Computed values

| Compound | Symmetry | Case | Method | Remark | Computed band gap [eV] | observed |
|---|---|---|---|---|---|---|
| orthorhombic TaW₂MoP₄ | Pmm2, no. 25 | +1% strain applied along the [100] axis | GGA-PBE | - | 0.00 | - |
| trigonal Sn₅SiGe₆ | P3m1, no. 156 | - | HSEsol | - | 0.00 | - |
| CsCl-type AuLi | Pm-3m | - | GGA-PBEsol | - | 0.00 | - |
| hexagonal GaZn | P6̄m2, no. 187 | - | GGA-PBEsol | - | 0.00 | - |
| FeB-type LaSi | Pnma | - | GGA-PBEsol | - | 0.00 | band gap 0 eV (metallic, no gap) |
| tetragonal PbVO₃ | - | ↑↓↑↓ spin stacking of (100) planes | optB86b-vdW | doubtful: so small a gap may close between the k-points | 0.09 | - |
| rhombohedral ordered Sc₀.₅Al₀.₅BN₂ | R3m, no. 160 | in the unit cell of GaAlB₂N₄ | GGA-PBE | - | 2.74 | - |
| orthorhombic Ta₂O₅ | Cmmm, no. 65 | -1% isotropic strain within the (100) plane | HSE06@PBE | - | 3.94 | unstrained Ta2O5 (phase not stated): band gap 3.9 eV |
| monoclinic ordered W₀.₅Mo₀.₅Se₀.₅Te₁.₅ | Pm, no. 6 | - | DFT-LDA | - | 0.00 | - |
| hexagonal La₃AgGeS₇ | P6₃, no. 173 | +2% isotropic strain within the (0001) plane | TPSS | - | 2.05 | unstrained La3AgGeS7 (hexagonal, P63): band gap 2.5 eV |
| trigonal PbSi₅C₅Sn | P3m1, no. 156 | - | GGA-PBE | - | 0.00 | - |
| orthorhombic ZrRuPBr | Pmm2, no. 25 | - | GGA-PBE | - | 0.00 | - |
| hexagonal Ag₂V₃S₆Te | P6̄2m, no. 189 | +2.4% strain applied along the [11̄00] axis | DFT-LDA | - | 0.00 | - |
| ordered InTe₀.₂₅Se₀.₅S₀.₂₅ | - | nanosheet | HSE | - | 2.42 | - |
| monoclinic ordered Ge₀.₅Si₂.₅N₄ | Pm, no. 6 | - | DFT-LDA | - | 3.97 | - |
| tetragonal Mg₃F₂Br₄ | I4/mmm, no. 139 | - | GGA-PBEsol | - | 3.31 | - |